Within PET-OMat-S (machine-learned potential), the (001) face of orthorhombic VTaSi in No. 62 (3.9 Å film) is found to have an E_surf of 2.70 J/m2.
Within hybrid DFT (HSE06), the (001) face of tetragonal IrHf₂ in No. 139 (5.2 Å film) (remark: doubtful: it includes the strain energy of another functional's geometry) is found to have an E_surf of 2.31 J/m2.
Within hybrid DFT (HSE06), the (112̄0) face of trigonal Mo₄W₃Ta₂ in No. 164 (6.7 Å film) (remark: doubtful: it includes the strain energy of another functional's geometry) is found to have an E_surf of 3.54 J/m2.
The (100) surface of Nb2Pd in Fmmm (5.4 Å film) was studied in vdW-DF2 (remark: doubtful: it includes the strain energy of another functional's geometry), where its E_surf equals 1.80 J/m2.
Within MS1, the (10-10) surface of Nb2Ru in P-3m1 (11.7 Å film) (remark: doubtful: it includes the strain energy of another functional's geometry) is found to have an E_surf of 2.80 J/m2.
The (100) face of orthorhombic NiZrSi₂ in No. 63 (9.2 Å film) was studied in SG4 (remark: doubtful: it includes the strain energy of another functional's geometry), where its E_surf equals 2.08 J/m2.
The (001) face of filled beta-Mn-type Pt₂Mo₃N (8.5 Å film) was studied in MACE-MPA-0 (machine-learned potential), where its E_surf equals 2.52 J/m2.
The (112̄0) face of rhombohedral BiLuO₃ in No. 161 (11.8 Å film) was studied in hybrid DFT (HSE06), where its E_surf equals 1.02 J/m2.
The (100) face of orthorhombic CoZrSi in No. 62 (9.6 Å film) was studied in hybrid DFT (HSE06) (remark: doubtful: it includes the strain energy of another functional's geometry), where its E_surf equals 2.40 J/m2.
The (100) surface of Ta4W in I4/m (3.6 Å film) was studied in r2SCAN+SOC, where its E_surf equals 3.10 J/m2.
Within hybrid DFT (HSE06), the (101̄1) face of rhombohedral Ni₇Mo₆ in No. 166 (12.1 Å film) (remark: doubtful: it includes the strain energy of another functional's geometry) is found to have an E_surf of 2.87 J/m2.
The (112̄0) face of trigonal SnSrTeO₆ in No. 149 (5.3 Å film) was studied in DFT (r2SCAN), where its E_surf equals 1.17 J/m2.